First-principles data

Within GGA-PBEsol, As4 Be2 Ge1 Si1 [I4̄] is found to have a ΔHf of -0.18 eV per atom.
AlZr5C6 [C2/m] was studied in HSE, where its computed E_gap equals 0.00 eV.
Within N12, ScNbF8 [Amm2] is found to have a direction-averaged optical dielectric constant of 2.735 and a zero-frequency electronic refractive index (directional average) of 1.654.
Within LAK, Ag2 Ba1 Mg1 O8 V2 [P3̄] (remark: doubtful: it includes the strain energy of another functional's geometry) is found to have a ΔHf of -2.45 eV per atom.